Relaxed structures from a DFT study of Ga on Hf's site near the interface of amorphous HfO2 on amorphous InGa3Zn2O8

They can include metastable forms and reference structures, such as a clean host or a free molecule. Learned potentials proposed many of the starting structures, and made any amorphous part.

A periodic cell (Ga31Hf39In10O160Zn20, charge +1), relaxed in r2SCAN:
260
Lattice="11 0 0 0 11 0 0 0 25.96" pbc="T T T"
O 6.094 8.472 0.056
Ga 0.841 4.838 0.168
O 0.645 1.337 0.386
Ga 1.824 9.305 0.532
O 4.271 0.003 0.647
O 4.552 5.469 0.791
O 3.466 8.399 0.808
Zn 4.758 1.905 0.944
O 0.409 8.13 0.906
O 10.268 5.835 0.95
In 9.764 2.414 1.118
O 7.675 9.922 1.28
O 1.833 5.482 1.645
Zn 7.268 0.81 1.693
O 7.177 5.834 1.698
Zn 7.047 7.923 1.682
In 9.821 9.752 1.795
O 1.123 10.359 1.937
Ga 4.543 9.692 1.982
Ga 1.442 1.276 2.123
Zn 5.728 4.49 2.096
O 3.181 2.036 2.176
O 6.235 2.558 2.162
In 3.554 6.707 2.282
Ga 0.566 6.757 2.278
O 8.915 7.761 2.315
O 9.337 0.794 2.445
O 0.597 3.011 2.398
Ga 8.902 5.605 2.51
O 8.896 3.709 2.556
Zn 2.655 3.841 2.717
O 5.246 8.018 2.825
O 5.83 0.015 2.941
O 1.826 7.824 3.091
O 4.258 4.891 3.415
O 3.444 10.123 3.437
O 10.606 5.804 3.546
Zn 7.589 2.813 3.649
Zn 4.109 0.975 3.654
Ga 1.62 9.624 3.689
Ga 0.171 4.065 3.891
O 10.277 9.579 3.946
O 1.197 0.717 4.056
O 8.197 6.001 4.29
In 10.102 0.734 4.475
In 8.999 7.935 4.487
Ga 6.745 10.612 4.47
O 1.902 4.262 4.58
Ga 5.385 7.828 4.691
O 7.05 8.845 4.721
O 8.03 0.947 4.915
O 3.488 6.911 4.915
O 10.247 2.934 5.017
O 6.638 3.505 5.131
O 3.711 1.919 5.236
Ga 3.473 5.067 5.167
Ga 7.216 5.162 5.548
O 1.635 9.301 5.557
O 5.894 6.401 5.714
O 5.883 0.234 5.978
In 1.917 1.226 5.992
Zn 5.055 2.881 6.154
Ga 2.766 8.025 6.155
O 9.729 7.88 6.444
O 4.579 8.686 6.375
O 10.804 0.294 6.531
Zn 0.016 9.293 6.637
Ga 7.466 1.118 6.747
Ga 10.445 3.367 6.787
O 4.066 4.494 6.847
Ga 4.747 10.38 7.113
O 1.051 2.608 7.311
O 10.538 5.113 7.295
O 7.936 5.177 7.277
O 3.032 0.008 7.392
Zn 5.664 7.222 7.4
O 6.294 2.306 7.588
O 9.074 2.289 7.551
Ga 9.127 6.594 7.611
O 2.018 7.435 7.727
O 8.296 10.743 7.772
Ga 9.928 0.591 8.19
O 7.401 7.634 8.234
Zn 0.934 5.858 8.268
O 0.385 9.812 8.643
O 5.757 10.419 8.65
In 7.698 3.596 8.671
Ga 4.212 4.652 8.774
Ga 7.454 9.409 8.846
O 4.55 6.644 8.882
Ga 2.19 10.324 8.889
Zn 1.771 2.631 9.013
Zn 5.456 1.548 9.19
O 3.784 2.841 9.163
O 10.202 6.88 9.206
Ga 2.853 7.377 9.451
O 6.015 4.609 9.597
O 2.377 5.448 9.591
O 3.454 9.169 9.586
O 1.95 0.758 9.973
O 9.906 0.996 10.02
Ga 10.725 8.671 9.996
O 7.164 2.033 10.087
O 8.954 9.317 10.114
In 6.332 6.635 10.178
O 8.864 4.146 10.443
O 6.437 8.823 10.479
O 1.337 7.821 10.602
Ga 4.886 9.895 10.623
Ga 9.561 5.858 10.678
O 4.84 0.725 10.798
O 1.171 3.13 10.764
Ga 8.315 0.918 11.009
Zn 0.478 0.425 11.129
In 3.281 2.008 11.23
O 8.154 6.85 11.194
Ga 1.854 4.81 11.413
Zn 7.215 3.476 11.548
O 3.557 4.042 11.692
O 10.979 5.304 11.69
Ga 7.974 8.798 11.676
O 5.079 6.714 11.869
O 0.072 9.591 11.856
In 10.275 3.141 12.031
O 7.711 10.663 12.208
O 4.577 9.438 12.385
O 8.336 2.099 12.491
Ga 4.74 5.085 12.541
Ga 1.125 8.034 12.496
O 10.967 1.28 12.8
O 2.107 6.316 12.828
O 2.805 0.925 12.938
O 6.25 4.153 12.979
Zn 5.696 8.075 13.177
O 1.276 3.699 13.339
O 10.583 7.393 13.412
O 7.599 8.235 13.378
Zn 10.363 10.411 13.463
Zn 3.454 10.217 13.637
O 9.702 4.191 13.824
Hf 0.252 5.505 13.886
O 2.116 8.626 14.041
Hf 7.398 0.806 14.089
Hf 1.534 1.911 14.12
O 4.31 5.255 14.387
Zn 8.934 7.443 14.561
O 5.706 2.033 14.705
Hf 3.172 6.927 14.719
O 8.916 10.678 14.726
O 4.92 7.957 14.948
O 0.545 10.836 15.044
Hf 5.757 4.026 15.055
O 8.434 2.134 15.334
O 6.118 10.617 15.264
O 1.661 5.671 15.383
O 2.992 2.419 15.509
O 3.3 10.565 15.53
O 7.348 5.061 15.61
O 10.075 5.945 15.627
O 0.338 2.246 15.747
Hf 9.15 4.071 15.835
Hf 9.922 0.859 16.103
Hf 4.587 0.994 16.117
O 7.949 7.886 16.163
Hf 1.552 9.474 16.164
Hf 6.158 8.869 16.431
O 2.697 7.692 16.602
O 10.987 8.114 16.709
O 5.402 3.958 17.038
O 10.957 4.141 17.091
Hf 0.687 6.215 17.107
Hf 1.81 3.004 17.161
O 10.123 10.39 17.488
O 5.939 1.222 17.605
O 5.466 7.188 17.553
O 8.44 4.284 17.747
Hf 6.852 5.633 17.82
Hf 9.13 8.499 17.757
O 3.484 1.891 17.897
O 9.509 1.854 17.871
O 4.929 9.72 17.913
O 7.487 9.709 17.892
O 2.135 10.111 17.895
O 2.18 4.835 18.034
Hf 3.676 8.085 18.442
O 1.027 1.782 18.556
O 8.235 6.857 18.702
Hf 5.259 2.849 18.811
Hf 10.051 3.667 18.929
O 10.752 5.778 18.939
O 1.652 7.516 18.997
Hf 10.082 0.437 19.235
Hf 6.411 10.959 19.212
Hf 2.677 0.507 19.326
O 6.086 4.766 19.444
O 10.135 8.449 19.557
O 3.822 6.448 19.687
O 6.911 2.103 19.797
O 4.627 0.941 19.98
Hf 1.777 5.625 19.954
O 3.248 9.426 20.088
O 8.373 10.818 20.103
O 0.769 10.803 20.192
O 0.738 3.9 20.341
O 8.87 4.55 20.321
O 9.853 2.093 20.45
O 4.174 3.456 20.447
Hf 9.468 6.527 20.488
Hf 0.967 8.784 20.534
O 6.146 9.768 20.908
O 2.362 1.61 21.127
Hf 4.748 5.328 21.21
Hf 7.59 3.275 21.283
O 0.418 6.802 21.302
O 8.053 7.707 21.335
Hf 0.55 2.266 21.528
O 2.678 5.622 21.796
Hf 8.107 9.653 21.792
Hf 4.392 9.07 21.861
O 10.274 9.468 21.95
Hf 4.185 2.034 22.03
O 6.637 4.92 22.017
O 5.298 7.2 21.974
O 2.283 8.465 22.163
O 6.202 2.171 22.51
O 4.239 10.988 22.515
O 9.117 5.773 22.56
O 8.691 2.792 22.917
O 4.248 4.013 22.931
Hf 7.195 6.718 22.978
O 0.476 3.463 23.115
Hf 1.662 6.813 23.142
O 0.415 0.935 23.234
O 7.102 8.761 23.441
O 8.653 10.759 23.489
Hf 9.665 4.336 23.833
Hf 10.658 10.153 23.76
O 3.15 1.701 24.004
O 0.336 8.215 24.013
O 4.312 8.951 23.969
Hf 7.065 2.238 24.411
O 0.28 5.794 24.508
O 5.718 6.109 24.471
O 3.104 6.488 24.536
Hf 3.909 10.844 24.556
O 6.077 0.337 24.695
Hf 1.275 2.179 24.66
O 8.356 6.801 24.819
Hf 4.137 4.609 24.868
O 1.906 10.281 24.947
O 7.977 4.027 24.975
Hf 7.442 9.918 25.094
Ga 4.61 7.585 25.189
O 5.401 3.022 25.38
O 2.304 3.854 25.413
Hf 10.155 7.351 25.406
O 10.639 3.486 25.521
O 9.575 9.441 25.502
Zn 7.11 5.551 25.779
O 8.171 1.353 25.938

A periodic cell (Ga31Hf39In10O160Zn20, charge -1), relaxed in r2SCAN:
260
Lattice="11 0 0 0 11 0 0 0 25.96" pbc="T T T"
O 6.059 8.487 0.068
Ga 0.844 4.853 0.155
O 0.663 1.35 0.379
Ga 1.817 9.321 0.531
O 4.246 0.008 0.649
O 4.54 5.481 0.79
O 3.449 8.409 0.818
O 10.268 5.839 0.93
O 0.42 8.127 0.886
Zn 4.777 1.896 0.957
In 9.776 2.432 1.117
O 7.713 9.937 1.262
O 1.819 5.488 1.643
Zn 7.305 0.823 1.686
O 7.17 5.815 1.71
Zn 7.017 7.914 1.712
In 9.794 9.758 1.802
O 1.098 10.362 1.936
Ga 4.54 9.693 1.982
Ga 1.443 1.274 2.123
Zn 5.714 4.49 2.093
O 3.181 2.033 2.178
O 6.231 2.567 2.166
In 3.534 6.707 2.276
Ga 0.542 6.767 2.269
O 8.948 7.747 2.331
O 0.609 3.01 2.392
O 9.363 0.821 2.453
Ga 8.891 5.624 2.512
O 8.939 3.725 2.579
Zn 2.64 3.837 2.716
O 5.222 8.009 2.84
O 5.809 10.998 2.933
O 1.801 7.821 3.101
O 4.234 4.893 3.415
O 3.419 10.118 3.43
O 10.603 5.805 3.544
Zn 7.583 2.843 3.62
Zn 4.103 0.965 3.654
Ga 1.601 9.622 3.691
Ga 0.142 4.061 3.872
O 10.278 9.595 3.963
O 1.198 0.722 4.063
O 8.2 6.006 4.307
Ga 6.737 10.607 4.449
In 10.1 0.746 4.477
In 9.001 7.941 4.481
O 1.875 4.249 4.585
Ga 5.373 7.823 4.697
O 7.043 8.841 4.719
O 8.029 0.927 4.921
O 3.47 6.898 4.929
O 10.244 2.934 5.024
O 6.635 3.517 5.111
O 3.713 1.925 5.231
Ga 3.445 5.053 5.163
Ga 7.211 5.165 5.551
O 1.622 9.295 5.563
O 5.891 6.406 5.727
O 5.871 0.224 5.961
In 1.92 1.25 5.99
Zn 5.065 2.884 6.143
Ga 2.749 8.018 6.159
O 9.719 7.889 6.448
O 4.563 8.681 6.372
O 10.809 0.307 6.542
Zn 0.002 9.308 6.636
Ga 7.452 1.094 6.74
Ga 10.448 3.377 6.789
O 4.06 4.492 6.841
Ga 4.74 10.378 7.104
O 1.058 2.628 7.311
O 10.535 5.124 7.297
O 7.934 5.177 7.281
O 3.026 0.012 7.388
Zn 5.655 7.234 7.407
O 6.307 2.301 7.568
O 9.089 2.298 7.562
Ga 9.118 6.6 7.612
O 2.008 7.435 7.737
O 8.302 10.743 7.78
Ga 9.925 0.606 8.196
O 7.396 7.635 8.242
Zn 0.921 5.865 8.287
O 0.38 9.815 8.65
O 5.765 10.396 8.62
In 7.691 3.585 8.666
Ga 4.21 4.651 8.764
O 4.538 6.642 8.881
Ga 7.438 9.413 8.855
Ga 2.187 10.331 8.888
Zn 1.764 2.651 9.02
Zn 5.459 1.521 9.174
O 3.764 2.86 9.161
O 10.196 6.89 9.208
Ga 2.844 7.38 9.46
O 6.011 4.609 9.586
O 2.36 5.46 9.611
O 3.447 9.171 9.583
O 1.942 0.767 9.969
O 9.903 0.993 10.032
Ga 10.714 8.685 10.006
O 7.171 2.037 10.085
O 8.941 9.32 10.132
In 6.322 6.635 10.18
O 8.863 4.152 10.443
O 6.421 8.828 10.489
O 1.325 7.833 10.611
Ga 9.552 5.864 10.677
Ga 4.859 9.886 10.672
O 4.833 0.709 10.789
O 1.131 3.14 10.764
Ga 8.305 0.924 11.013
Zn 0.481 0.446 11.14
In 3.302 1.997 11.212
O 8.143 6.85 11.189
Ga 1.839 4.803 11.424
Zn 7.203 3.468 11.537
O 3.537 4.025 11.708
O 10.968 5.323 11.699
Ga 7.95 8.796 11.693
O 5.075 6.687 11.864
O 0.079 9.609 11.866
In 10.257 3.151 12.03
O 7.692 10.674 12.214
O 4.513 9.375 12.392
O 8.334 2.103 12.5
Ga 4.731 5.069 12.537
Ga 1.126 8.045 12.503
O 10.962 1.295 12.814
O 2.103 6.326 12.834
O 2.792 0.94 12.931
O 6.242 4.137 12.977
Zn 5.685 8.06 13.195
O 1.273 3.721 13.339
O 10.581 7.41 13.418
O 7.591 8.236 13.388
Zn 10.364 10.418 13.47
Zn 3.451 10.225 13.638
O 9.7 4.201 13.829
Hf 0.243 5.524 13.889
Hf 7.398 0.809 14.088
Hf 1.538 1.935 14.112
O 2.099 8.626 14.065
O 4.305 5.253 14.386
Zn 8.912 7.446 14.554
O 5.707 2.035 14.706
Hf 3.17 6.931 14.723
O 8.917 10.687 14.731
O 4.912 7.949 14.974
Hf 5.756 4.029 15.054
O 0.541 10.838 15.053
O 8.436 2.142 15.34
O 6.117 10.62 15.266
O 1.656 5.677 15.386
O 2.997 2.433 15.506
O 3.299 10.575 15.532
O 7.347 5.063 15.606
O 10.071 5.954 15.632
O 0.344 2.252 15.747
Hf 9.151 4.078 15.839
Hf 9.925 0.868 16.106
Hf 4.588 0.998 16.118
O 7.943 7.885 16.172
Hf 1.556 9.479 16.164
Hf 6.153 8.87 16.435
O 2.694 7.689 16.613
O 10.986 8.123 16.713
O 5.4 3.961 17.035
O 10.957 4.147 17.093
Hf 0.688 6.225 17.112
Hf 1.812 3.015 17.162
O 10.111 10.398 17.49
O 5.942 1.226 17.6
O 5.471 7.19 17.566
O 8.441 4.29 17.749
Hf 6.851 5.637 17.827
Hf 9.126 8.504 17.757
O 3.487 1.899 17.893
O 9.513 1.861 17.875
O 4.925 9.72 17.913
O 7.484 9.713 17.896
O 2.123 10.134 17.892
O 2.179 4.845 18.034
Hf 3.678 8.078 18.454
O 1.034 1.796 18.556
O 8.232 6.863 18.707
Hf 5.264 2.854 18.812
Hf 10.054 3.675 18.936
O 10.745 5.789 18.938
O 1.647 7.53 18.996
Hf 10.076 0.439 19.242
Hf 6.411 10.966 19.214
Hf 2.685 0.515 19.328
O 6.093 4.765 19.441
O 10.129 8.462 19.554
O 3.816 6.448 19.689
O 6.918 2.111 19.786
O 4.635 0.946 19.968
Hf 1.773 5.645 19.963
O 3.247 9.441 20.083
O 8.368 10.828 20.11
O 0.769 10.819 20.196
O 0.74 3.908 20.334
O 8.875 4.556 20.328
O 9.865 2.097 20.445
O 4.187 3.458 20.453
Hf 9.46 6.537 20.495
Hf 0.96 8.796 20.535
O 6.141 9.774 20.903
O 2.378 1.619 21.127
Hf 4.728 5.334 21.229
Hf 7.573 3.284 21.287
O 0.408 6.818 21.297
O 8.046 7.716 21.337
Hf 0.563 2.269 21.523
O 2.652 5.627 21.797
Hf 8.093 9.661 21.805
Hf 4.386 9.082 21.867
O 10.267 9.48 21.941
O 6.631 4.934 22.009
O 5.284 7.208 21.974
Hf 4.199 2.058 22.054
O 2.278 8.476 22.151
O 4.251 0.002 22.519
O 6.22 2.163 22.503
O 9.116 5.794 22.566
O 8.703 2.802 22.9
O 4.251 4.013 22.94
Hf 7.187 6.727 22.988
O 0.487 3.47 23.102
Hf 1.671 6.82 23.142
O 0.417 0.944 23.227
O 7.076 8.767 23.434
O 8.648 10.755 23.492
Hf 9.672 4.342 23.818
Hf 10.652 10.162 23.757
O 3.156 1.706 24.009
O 0.333 8.224 23.994
O 4.287 8.957 23.961
Hf 7.084 2.251 24.424
O 0.282 5.804 24.491
O 5.719 6.114 24.47
O 3.107 6.498 24.533
Hf 3.915 10.847 24.562
O 6.087 0.341 24.722
Hf 1.282 2.19 24.657
O 8.343 6.849 24.825
O 7.97 4.072 24.932
Hf 4.152 4.61 24.865
O 1.903 10.29 24.942
Hf 7.433 9.9 25.128
Ga 4.613 7.598 25.192
O 5.41 3.025 25.388
O 2.307 3.865 25.404
Hf 10.157 7.364 25.396
O 10.645 3.497 25.507
O 9.589 9.445 25.486
Zn 7.118 5.579 25.79
O 8.214 1.423 25.915

A periodic cell (Ga31Hf39In10O160Zn20, charge +1), relaxed in r2SCAN:
260
Lattice="11 0 0 0 11 0 0 0 25.96" pbc="T T T"
O 6.187 8.395 0.023
Ga 0.941 4.852 0.17
O 0.591 1.295 0.358
Ga 1.763 9.512 0.509
O 0.756 7.991 0.663
O 3.63 9.761 0.676
O 4.785 5.019 0.76
O 4.521 6.468 0.938
O 10.365 5.871 0.97
Zn 4.841 2.43 1.052
In 9.715 2.459 1.055
O 7.651 9.948 1.384
Zn 7.235 0.884 1.623
O 1.927 5.468 1.693
Zn 7.044 7.894 1.697
O 7.211 5.837 1.815
In 9.717 9.9 1.843
O 3.229 1.93 2.035
O 0.94 10.382 1.963
Ga 1.374 1.284 2.1
O 6.411 2.597 2.22
Ga 0.66 6.818 2.193
O 0.634 3.019 2.313
O 9.074 7.819 2.288
Ga 4.424 9.721 2.319
Ga 9.002 5.746 2.498
O 9.263 0.971 2.561
O 9.126 3.835 2.629
Zn 2.572 3.766 2.666
Zn 5.977 4.497 2.682
O 5.667 0.078 2.81
In 3.491 6.627 2.821
O 1.889 8 2.981
O 5.13 8.104 3.011
O 4.179 4.706 3.488
O 10.731 5.917 3.553
O 3.301 10.299 3.638
Zn 4.086 1.119 3.715
Zn 7.939 2.759 3.769
Ga -0.001 4.056 3.765
Ga 1.483 9.723 3.775
O 10.327 9.705 3.977
O 1.165 0.817 4.074
O 8.3 6.136 4.302
Ga 6.763 10.74 4.251
In 9.206 7.986 4.486
In 10.08 0.795 4.618
O 1.73 3.943 4.574
O 7.234 9.016 4.619
O 6.622 3.758 4.782
Ga 5.671 8.039 4.779
O 7.965 0.953 5.014
O 10.084 3.008 5.03
O 3.076 6.529 4.979
O 3.76 2.253 5.186
Ga 3.267 4.701 5.26
Ga 7.295 5.274 5.514
O 5.902 6.472 5.624
O 1.535 9.176 5.569
O 5.632 0.184 5.661
In 1.958 1.501 5.935
Zn 5.282 3.008 6.07
Ga 2.641 7.852 6.1
O 4.483 8.584 6.233
O 9.701 8.005 6.498
O 10.901 0.434 6.603
Ga 7.113 0.671 6.844
Ga 10.502 3.525 6.771
Zn 0.028 9.388 6.764
O 4.174 4.5 6.873
Ga 4.595 10.307 6.919
O 7.961 5.181 7.23
O 10.579 5.294 7.181
O 2.978 0.077 7.281
O 1.187 2.896 7.252
Zn 5.595 7.106 7.379
O 6.405 2.264 7.45
Ga 9.147 6.635 7.601
O 8.439 10.712 7.743
O 9.325 2.503 7.757
O 2.006 7.445 7.762
O 5.973 10.51 8.138
Ga 9.918 0.773 8.207
O 7.374 7.605 8.182
Zn 0.913 5.892 8.341
In 7.734 3.573 8.645
O 0.429 9.814 8.679
Ga 4.192 4.638 8.797
Ga 7.498 9.375 8.793
Ga 2.213 10.375 8.837
O 4.534 6.643 8.888
Zn 1.724 2.668 9.016
Zn 5.424 1.606 9.095
O 3.764 2.839 9.145
O 10.205 6.899 9.233
O 3.533 9.215 9.446
O 6.025 4.604 9.516
Ga 2.859 7.409 9.45
O 2.373 5.452 9.608
O 1.929 0.791 9.932
O 7.138 2.033 10.044
Ga 10.739 8.703 10.026
O 9.884 0.983 10.072
In 6.329 6.632 10.143
O 8.941 9.308 10.11
O 6.39 8.907 10.359
O 8.838 4.171 10.465
O 4.797 0.642 10.615
O 1.396 7.876 10.609
Ga 9.538 5.879 10.703
Ga 4.807 9.845 10.733
O 1.124 3.137 10.761
Ga 8.263 0.923 11.002
Zn 0.485 0.444 11.134
In 3.322 1.978 11.182
O 8.117 6.881 11.158
Ga 1.847 4.794 11.431
Zn 7.217 3.477 11.533
O 3.56 4.018 11.657
O 10.973 5.327 11.687
Ga 7.917 8.824 11.654
O 5.097 6.692 11.831
O 0.081 9.601 11.848
In 10.26 3.127 12.012
O 7.625 10.679 12.193
O 4.487 9.332 12.419
O 8.334 2.091 12.485
Ga 4.736 5.073 12.508
Ga 1.146 8.043 12.502
O 0.008 1.29 12.826
O 2.111 6.325 12.82
O 2.852 0.946 12.919
O 6.228 4.12 12.961
Zn 5.7 8.02 13.212
O 1.309 3.734 13.323
O 10.587 7.41 13.397
O 7.593 8.252 13.352
Zn 10.383 10.411 13.468
Zn 3.448 10.215 13.672
O 9.719 4.178 13.804
Hf 0.243 5.521 13.873
Hf 7.412 0.799 14.092
Hf 1.593 1.96 14.097
O 2.105 8.621 14.066
O 4.294 5.254 14.348
Zn 8.928 7.49 14.529
O 5.737 2.019 14.701
Hf 3.169 6.922 14.716
O 8.923 10.671 14.726
Hf 5.716 4.011 15.036
O 4.912 7.943 14.973
O 0.516 10.761 15.06
O 8.482 2.128 15.336
O 6.119 10.608 15.273
O 1.654 5.667 15.368
O 3.06 2.469 15.493
O 3.289 10.59 15.55
O 7.307 5.059 15.581
O 10.062 5.952 15.605
O 0.442 2.157 15.767
Hf 9.114 4.095 15.797
Hf 9.947 0.84 16.114
Hf 4.602 0.993 16.116
O 7.95 7.894 16.148
Hf 1.55 9.45 16.172
Hf 6.16 8.858 16.436
O 2.694 7.669 16.607
O 10.985 8.1 16.717
O 5.398 3.918 17.02
O 10.946 4.106 17.044
Hf 0.676 6.194 17.089
Hf 1.833 2.99 17.162
O 5.467 7.167 17.544
O 10.103 10.378 17.518
O 5.941 1.181 17.625
O 8.426 4.259 17.711
Hf 6.841 5.621 17.798
Hf 9.129 8.483 17.753
O 9.517 1.82 17.898
O 3.49 1.853 17.892
O 4.934 9.688 17.945
O 7.481 9.682 17.916
O 2.131 10.1 17.905
O 2.17 4.826 18.026
Hf 3.675 8.063 18.438
O 1.043 1.807 18.593
O 8.226 6.836 18.683
Hf 5.274 2.827 18.796
Hf 10.043 3.64 18.894
O 10.736 5.757 18.907
O 1.643 7.502 18.989
Hf 6.385 10.909 19.229
Hf 10.035 0.404 19.28
Hf 2.644 0.496 19.329
O 6.044 4.77 19.407
O 10.126 8.43 19.562
O 3.827 6.455 19.697
O 6.897 2.079 19.811
Hf 1.771 5.62 19.949
O 4.606 0.895 20.018
O 3.229 9.39 20.094
O 8.325 10.79 20.141
O 0.753 10.775 20.177
O 0.706 3.911 20.332
O 8.829 4.511 20.258
O 4.163 3.404 20.406
O 9.815 2.084 20.49
Hf 9.46 6.487 20.453
Hf 0.965 8.758 20.513
O 6.116 9.712 20.955
Hf 4.763 5.276 21.149
O 2.341 1.581 21.174
Hf 7.653 3.199 21.299
O 0.414 6.79 21.282
O 8.05 7.666 21.334
Hf 0.536 2.309 21.541
O 2.664 5.583 21.78
Hf 4.365 8.954 21.848
Hf 8.07 9.611 21.836
O 10.2 9.533 21.947
Hf 4.219 1.944 21.979
O 6.651 4.832 21.987
O 5.325 7.119 22.005
O 2.27 8.437 22.166
O 6.248 2.021 22.526
O 9.149 5.689 22.468
O 4.193 10.874 22.556
O 4.26 3.887 22.835
O 8.686 2.827 23.006
Hf 7.265 6.614 22.96
O 0.465 3.484 23.142
Hf 1.666 6.77 23.115
O 0.332 0.96 23.218
O 8.539 10.779 23.545
O 7.242 8.627 23.552
Hf 10.61 10.166 23.763
Hf 9.638 4.41 23.943
O 0.225 8.187 23.905
O 3.161 1.632 24.049
O 4.313 8.828 23.978
Hf 7.138 2.142 24.408
O 0.349 5.794 24.528
O 5.817 5.947 24.466
O 3.183 6.385 24.453
Hf 3.868 10.731 24.527
Hf 1.266 2.144 24.638
Hf 4.13 4.506 24.675
O 8.525 6.391 24.782
O 1.756 10.318 24.821
O 5.881 0.246 24.989
Ga 4.807 7.431 25.108
O 8.05 3.824 25.19
Hf 7.419 9.896 25.2
O 5.444 2.983 25.296
O 2.349 3.803 25.414
Hf 10.194 7.361 25.404
O 10.707 3.512 25.549
O 9.573 9.394 25.568
O 8.231 1.202 25.886
Zn 7.082 5.342 25.902
